DFT results

compound; system; method; remark; result
Co at the (20-21)[1-210] symmetric tilt grain boundary in hcp Ru; one solute atom per 0.72 nm²; r2SCAN; "only its sign was checked against measurements; the host has moments that may be an artifact"; "Rice-Wang ΔW_sep per solute, most favorable free-surface site on either side of the fracture (< 0 embrittling) -0.42 eV; solute-induced change in work of separation, with the solute at its most stable site on either fracture surface -0.09 J m⁻²"
Mg-doped Σ13 (431)[1̄11] symmetric tilt grain boundary in bcc Mo; Γ = 1/1.01 atoms/nm²; r2SCAN; only its sign was checked against measurements; "solute-induced change in the work of separation per solute atom in the Rice-Wang model, solute staying where cleavage leaves it (negative = embrittling) -0.89 eV; Δ(2γ_int), solute left at its as-cleaved site -0.14 J m⁻²"
P substituting for Al at the Σ5 (210)[001] symmetric tilt grain boundary in L1_2-Al₃Sc; Γ = 1/1.12 atoms/nm²; r2SCAN; not checked against measurements; "Rice-Wang ΔW_sep per solute, most favorable free-surface site on either side of the fracture (< 0 embrittling) -0.82 eV; solute-induced change in work of separation, with the solute at its most stable site on either fracture surface -0.12 J m⁻²; surface binding energy of the solute with respect to a substitutional site in bulk Al₃Sc, most stable site on either fracture surface, negative for binding -1.79 eV"
silicon on Sc sites in the Al₃Sc(111) / N-terminated WC-type TaN(0001) coincidence interface; 0.87 nm² of interface per solute atom, surface cell ratio 1:4, relative rotation 0°, residual TaN strain -1.6% / -1.6%; r2SCAN; "this method missed its lab check; an idealized interface, with no sites tried inside the TaN; the conductor would break within itself first; the fracture surfaces are metastable"; "change in Griffith work of interfacial separation per solute atom (Rice-Wang, negative if embrittling), solute on the Al₃Sc fracture surface -0.26 eV; ΔW_sep/A, solute on the Al₃Sc fracture surface -0.05 J m⁻²"
molybdenum at the coincidence-lattice interface between Ru(0001) and the Si-terminated (111) face of cubic 3C-SiC; 0.76 nm² of interface per solute atom, surface cell ratio 4:3, relative rotation 30°, residual SiC strain 1.4% / 1.4%; PBEsol; "the same calculation in r2SCAN missed its lab check; an idealized interface, with no sites tried inside the SiC"; Rice-Wang change in cleavage work per impurity atom (negative when embrittling), impurity left on the Ru side of the cleaved interface 0.15 eV
interstitial C at the RuAl(110)/Si-terminated 3C-SiC(111) interface; 1.64 nm² of interface per solute atom, surface cell ratio 13:20, relative rotation 16.1°, residual SiC strain 0.8% / -1.3%; PBEsol; "the same calculation in r2SCAN missed its lab check; an idealized interface, with no sites tried inside the SiC"; change in Griffith work of interfacial separation per solute atom (Rice-Wang, negative if embrittling), solute on the RuAl fracture surface -0.93 eV
Ru at the Σ11 (113)[1-10] symmetric tilt grain boundary in fcc Cu; one solute atom per 0.85 nm²; PBEsol; only its sign in r2SCAN was checked against measurements; solute-induced change in the work of separation per solute atom in the Rice-Wang model, solute staying where cleavage leaves it (negative = embrittling) 0.96 eV
Pd solute at the CSL-matched Cu(111)‖Ru(0001) interface; solute coverage 1 atom per 0.72 nm², 13:12 coincidence cell, 16.1° rotation, Ru strained -2.7% and -2.7%; PBEsol; "the same calculation in r2SCAN missed its lab check; an idealized interface, with no sites tried inside the Ru; the conductor would break within itself first"; Rice-Wang change in cleavage work per impurity atom (negative when embrittling), impurity left on the Ru side of the cleaved interface 0.72 eV
interstitial C at the Σ9 (221)[1-10] symmetric tilt grain boundary in CsCl-type RuAl; one solute atom per 0.80 nm²; RPBE; not checked against measurements; Rice-Wang ΔW_sep per solute, most favorable free-surface site on either side of the fracture (< 0 embrittling) -0.86 eV
Cu at the fcc Rh Σ7 (321)[1̄11] symmetric tilt GB; Γ = 1/0.81 atoms/nm²; PBEsol; only its sign in r2SCAN was checked against measurements; Rice-Wang ΔW_sep per solute, most favorable free-surface site on either side of the fracture (< 0 embrittling) -0.62 eV
interstitial H at the (110) twin boundary in MnP-type NiSi; one solute atom per 0.68 nm²; PBEsol; "not checked against measurements; the fracture surfaces are metastable"; solute-induced change in the work of separation per solute atom in the Rice-Wang model, solute staying where cleavage leaves it (negative = embrittling) -1.27 eV
S solute at the CSL-matched Cu(111)‖Ti(0001) interface; solute coverage 1 atom per 0.66 nm², 4:3 coincidence cell, 30° rotation, Ti strained -0.6% and -0.6%; RPBE; "the same calculation in r2SCAN missed its lab check; an idealized interface, with no sites tried inside the Ti; the conductor would break within itself first"; Rice-Wang change in cleavage work per impurity atom (negative when embrittling), impurity left on the Ti side of the cleaved interface -2.86 eV